[r2SCAN meta-GGA] a-Ga2O3, O atom (bonded to 3 Ga at 1.84 to 1.92 Å) (the 3rd highest in coupling of 3 such), defect-free, quenched sample 4 (remark: such values missed their lab check; a learned potential made the glass): ¹⁷O NMR quadrupolar coupling parameter C_Q = 3.76 MHz, η_Q = 0.18
[HSE06 on r²SCAN geometries] amorphous InGaZnO4 (cooled at 3 K/ps), O atom (bonded to 1 In and 2 Ga; to 2 In and 2 Ga without the defect; 3.23 Å from the defect) at an O vacancy holding two H (charge +2; as one H on metal and a hydroxyl; the missing O was bonded to 3 Ga; nearest metals Ga at 1.6 Å, Ga at 2.1 Å, Ga at 2.7 Å, Ga at 2.9 Å and In at 3.4 Å) (remark: such values missed their lab check; a learned potential made the glass; includes a lasting rearrangement of the glass): ¹⁷O NMR quadrupolar coupling parameter C_Q = 3.60 MHz
[r2SCAN meta-GGA] amorphous oxide with a metal composition of In:Ga:Zn = 3:1:2, O atom (bonded to 1 In, 1 Ga and 1 Zn; 3.70 Å from the defect) at an O vacancy holding one H (charge +1; as H on metal; the missing O was bonded to 3 In; nearest metals In at 2.1 Å, In at 2.2 Å, In at 2.6 Å, Zn at 3.3 Å and Zn at 3.5 Å) (remark: such values missed their lab check; a learned potential made the glass): ¹⁷O NMR quadrupolar coupling parameter C_Q = 3.74 MHz, η_Q = 0.66
[r2SCAN meta-GGA] amorphous Ga-Zn oxide (Ga:Zn = 5:1), O atom (bonded to 4 Ga; 3.12 Å from the defect) at an O vacancy (charge 0; the missing O was bonded to 2 Ga and 1 Zn; nearest metals Ga at 1.6 Å, Ga at 1.8 Å, Zn at 2.5 Å, Ga at 3.0 Å and Ga at 3.3 Å) (remark: such values missed their lab check; a learned potential made the glass): ¹⁷O NMR quadrupolar coupling parameter C_Q = 3.26 MHz, η_Q = 0.32
[HSE06 on r²SCAN geometries] amorphous oxide with a metal composition of In:Ga:Zn = 1:1:4, O atom (bonded to 2 In and 2 Zn; 2.78 Å from the defect) at an O vacancy holding one H (charge +1; as H on metal; the missing O was bonded to 1 In and 3 Zn; nearest metals Zn at 1.9 Å, Zn at 1.9 Å, Zn at 1.9 Å, In at 2.4 Å and Zn at 3.4 Å) (remark: such values missed their lab check; a learned potential made the glass; the sign means little, as η is near 1): ¹⁷O NMR quadrupolar coupling parameter C_Q = -2.21 MHz
[r2SCAN meta-GGA] amorphous oxide with a metal composition of In:Ga:Zn = 5:1:6, O atom (neighbours Ga at 1.98 Å (which has 4 O), Zn at 2.05 Å (4 O), In at 2.16 Å (5 O), In at 2.18 Å (5 O); 2.38 Å from the defect) at an O vacancy holding one H (charge +1; as H on metal; the missing O was bonded to 1 In, 1 Ga and 2 Zn; nearest metals Ga at 1.8 Å, Zn at 2.0 Å, In at 2.1 Å, Zn at 2.7 Å and Zn at 3.0 Å) (remark: such values missed their lab check; a learned potential made the glass): ¹⁷O NMR quadrupolar coupling parameter C_Q = -1.67 MHz, η_Q = 0.63
[r2SCAN meta-GGA] a-In2O3, O atom (bonded to 4 In at 2.06 to 2.22 Å), defect-free, quenched sample 2 (remark: such values missed their lab check; a learned potential made the glass): ¹⁷O NMR quadrupolar coupling parameter C_Q = -2.57 MHz, η_Q = 0.25
[HSE06 on r²SCAN geometries] amorphous In-Ga oxide (In:Ga = 1:1), O atom (bonded to 2 In and 1 Ga at 1.84 to 2.18 Å) (the lower in coupling of 2 such), defect-free, quenched sample 3 (remark: such values missed their lab check; a learned potential made the glass): ¹⁷O NMR quadrupolar coupling parameter C_Q = 4.82 MHz
[LAK on r²SCAN geometries] amorphous oxide with a metal composition of In:Ga:Zn = 2:3:1, O atom (bonded to 2 Ga and 1 Zn; 3.41 Å from the defect) at an O vacancy (charge +2; the missing O was bonded to 1 In, 2 Ga and 1 Zn; nearest metals Ga at 1.9 Å, Ga at 2.2 Å, Zn at 2.3 Å, In at 2.7 Å and Ga at 3.0 Å) (remark: such values missed their lab check; a learned potential made the glass): ¹⁷O NMR quadrupolar coupling parameter C_Q = 4.19 MHz
[HSE06 on r²SCAN geometries] amorphous In-Ga-Zn oxide (In:Ga:Zn = 2:1:2), O atom (neighbours Ga at 1.88 Å (which has 4 O), Zn at 2.07 Å (4 O), In at 2.25 Å (6 O), In at 2.37 Å (5 O); 2.31 Å from the defect) at an O vacancy (charge +2; the missing O was bonded to 2 In and 1 Zn; nearest metals In at 2.1 Å, In at 2.4 Å, Zn at 2.7 Å, Ga at 3.1 Å and Zn at 3.4 Å) (remark: such values missed their lab check; a learned potential made the glass): ¹⁷O NMR quadrupolar coupling parameter C_Q = 3.30 MHz, η_Q = 0.27
[LAK on r²SCAN geometries] amorphous oxide with a metal composition of In:Ga:Zn = 1:3:6, O atom (bonded to 1 Ga and 2 Zn at 1.81 to 2.01 Å), defect-free, quenched sample 4 (remark: such values missed their lab check; a learned potential made the glass; the sign means little, as η is near 1): ¹⁷O NMR quadrupolar coupling parameter C_Q = -4.62 MHz
[LAK on r²SCAN geometries] amorphous oxide with a metal composition of In:Ga:Zn = 4:2:3, O atom (bonded to 1 In, 1 Ga and 2 Zn at 1.91 to 2.33 Å), defect-free, quenched sample 4 (remark: such values missed their lab check; a learned potential made the glass; the sign means little, as η is near 1): ¹⁷O NMR quadrupolar coupling parameter C_Q = -2.21 MHz
[r2SCAN meta-GGA] amorphous In-Ga-Zn oxide (In:Ga:Zn = 10:1:1), O atom (bonded to 4 In; 2.97 Å from the defect) at an O vacancy holding one H (charge -1; as H on metal; the missing O was bonded to 2 In and 1 Ga; nearest metals Ga at 2.0 Å, In at 2.7 Å, In at 3.0 Å, In at 3.1 Å and In at 3.4 Å) (remark: such values missed their lab check; a learned potential made the glass; it may ionize in a larger cell; metals trap two of the electrons, and in HSE06 such forms are almost never as stable as charge +1; includes a lasting rearrangement of the glass): ¹⁷O NMR quadrupolar coupling parameter C_Q = -2.89 MHz, η_Q = 0.57
[HSE06 on r²SCAN geometries] amorphous oxide with a metal composition of In:Ga:Zn = 1:3:2, O atom (bonded to 3 In and 1 Zn at 1.94 to 2.25 Å), defect-free, quenched sample 3 (remark: such values missed their lab check; a learned potential made the glass): ¹⁷O NMR quadrupolar coupling parameter C_Q = 1.84 MHz
[HSE06 on r²SCAN geometries] amorphous In-Ga oxide (In:Ga = 3:1), O atom (bonded to 2 In and 2 Ga; 3.54 Å from the defect) at an O vacancy holding one H (charge -1; as H on metal; the missing O was bonded to 3 In and 1 Ga; nearest metals In at 2.1 Å, Ga at 2.2 Å, In at 2.5 Å, In at 2.7 Å and In at 3.7 Å) (remark: such values missed their lab check; a learned potential made the glass; it may ionize in a larger cell; metals trap two of the electrons, and in HSE06 such forms are almost never as stable as charge +1; the sign means little, as η is near 1): ¹⁷O NMR quadrupolar coupling parameter C_Q = 1.78 MHz
[HSE06 on r²SCAN geometries] amorphous In-Zn-O with In:Zn = 1:3, O atom (bonded to 1 In and 3 Zn at 2.01 to 2.18 Å), defect-free, quenched sample 4 (remark: such values missed their lab check; a learned potential made the glass): ¹⁷O NMR quadrupolar coupling parameter C_Q = -1.76 MHz